First-principles data

Formula; Case; Functional; Remark; Equivalent sphere diameter below which it is more stable than the monoclinic (P21/c) phase (at that phase's density) [nm]
Wulff-shaped particle of non-polar orthorhombic (Pbcn) HfO2; with water at a chemical potential of -1.0 eV from a free molecule's energy at 0 K, from bulk and surface energies alone; one-shot HSE06 on r2SCAN+rVV10 orbitals and geometries; "the same calculation in r2SCAN+rVV10 missed its lab check; rough under about 2 nm"; 1.0
Wulff-shaped particle of cubic P-43m ZrO2; bare, from bulk and surface energies alone; r2SCAN+rVV10; "this method missed its lab check; rests on films that keep their phase only while their symmetry is held; rough under about 2 nm"; 1.2
Wulff-shaped particle of tetragonal (P42/nmc) Hf0.5Zr0.5O2; bare, from bulk and surface energies alone; r2SCAN+rVV10; "this method missed its lab check; rough under about 2 nm"; 0.89